AlCpCl2 adsorbed on Al-terminated Ni2Al3(10-11) by r2SCAN+rVV10//rev-vdW-DF2 (remark: the same calculation in rev-vdW-DF2 missed its lab check on binding energies) → harmonic free energy of adsorption at 10 Pa (200 °C) -1.18 eV, harmonic free energy of adsorption at 10 Pa (300 °C) -0.93 eV, harmonic free energy of adsorption at 10 Pa (400 °C) -0.68 eV
CH₃OH on the Al/Ru-terminated (110) surface of RuAl by optB88-vdW//rev-vdW-DF2 (remark: the same calculation in rev-vdW-DF2 missed its lab check on binding energies) → harmonic free energy of adsorption at 10 Pa (200 °C) 0.47 eV, harmonic free energy of adsorption at 10 Pa (300 °C) 0.70 eV, harmonic free energy of adsorption at 10 Pa (400 °C) 0.93 eV
Al(CH₃)Cl₂ on the (001) face of Al/Cu-terminated η2-CuAl in the b < c < a setting by optB88-vdW//rev-vdW-DF2 (remark: the same calculation in rev-vdW-DF2 missed its lab check on binding energies) → harmonic free energy of adsorption at 10 Pa (200 °C) -0.79 eV, harmonic free energy of adsorption at 10 Pa (300 °C) -0.52 eV, harmonic free energy of adsorption at 10 Pa (400 °C) -0.26 eV